{"formula": "triclinic Pd3FeBi2O8", "sg": "P-1", "case": "T = 600 K", "xc": "r2SCAN+U", "remark": "metallic, and in good metals electrons carry most of the heat; the lattice part leaves out scattering by electrons, so may be too high", "lattice thermal conductivity κL in the a direction [W/m·K]": 1.9, "b-direction phonon thermal conductivity kph [W/m·K]": 2.7, "κph ∥ c [W/m·K]": 2.4}
{"formula": "SrHCl", "sg": "P4/nmm", "case": "at 300 K", "xc": "r²SCAN", "lattice thermal conductivity κL in the a direction [W/m·K]": 4.9, "b-direction phonon thermal conductivity kph [W/m·K]": 4.9, "κph ∥ c [W/m·K]": 3.2}
{"formula": "orthorhombic BaNiF4 (barium nickel fluoride)", "sg": "Cmc21", "case": "T = 300 K", "xc": "r2SCAN+U", "lattice contribution to the thermal conductivity [W/m·K]": 1.5, "lattice thermal conductivity without isotope scattering [W/m·K]": 1.5, "lattice thermal conductivity κL for 100 nm grains [W/m·K]": 1.2, "phonon thermal diffusivity [mm²/s]": 0.61, "CV per unit volume [MJ/(m³ K)]": 2.51, "mode-heat-capacity-weighted average anharmonic linewidth as a percentage of frequency": 6.8}
{"formula": "trigonal Bi2Te3 (bismuth telluride)", "sg": "P-3m1", "case": "T = 300 K", "xc": "r2SCAN+rVV10", "lattice contribution to the thermal conductivity [W/m·K]": 2.0, "lattice thermal conductivity without isotope scattering [W/m·K]": 2.0, "lattice thermal conductivity κL for 100 nm grains [W/m·K]": 1.3, "phonon thermal diffusivity [mm²/s]": 1.7, "CV per unit volume [MJ/(m³ K)]": 1.15, "mode-heat-capacity-weighted average anharmonic linewidth as a percentage of frequency": 2.0, "measured": "Bi2Te3 (phase not stated): thermal conductivity = 1.6 W/(m K) (lattice part, n-type and p-type)"}
{"formula": "triclinic Ge4Se3S", "sg": "P-1", "case": "T = 300 K", "xc": "r2SCAN+rVV10", "lattice thermal conductivity κL in the a direction [W/m·K]": 5.0, "b-direction phonon thermal conductivity kph [W/m·K]": 4.8, "κph ∥ c [W/m·K]": 2.1}
{"formula": "monoclinic CrGaO3", "sg": "C2/c", "case": "T = 300 K", "xc": "r2SCAN+U", "lattice thermal conductivity κL in the a direction [W/m·K]": 22, "b-direction phonon thermal conductivity kph [W/m·K]": 28, "κph ∥ c [W/m·K]": 37}
{"formula": "CuAu-ordered InAlAs2", "sg": "P-4m2", "case": "at 300 K", "xc": "r2SCAN+rVV10", "lattice contribution to the thermal conductivity [W/m·K]": 25, "lattice thermal conductivity without isotope scattering [W/m·K]": 25, "lattice thermal conductivity κL for 100 nm grains [W/m·K]": 9.9, "phonon thermal diffusivity [mm²/s]": 16, "CV per unit volume [MJ/(m³ K)]": 1.51, "mode-heat-capacity-weighted average anharmonic linewidth as a percentage of frequency": 0.47}
{"formula": "orthorhombic Ga4Ca3O9", "sg": "Cmm2", "case": "T = 600 K", "xc": "r²SCAN", "lattice thermal conductivity κL in the a direction [W/m·K]": 1.5, "b-direction phonon thermal conductivity kph [W/m·K]": 1.5, "κph ∥ c [W/m·K]": 1.4}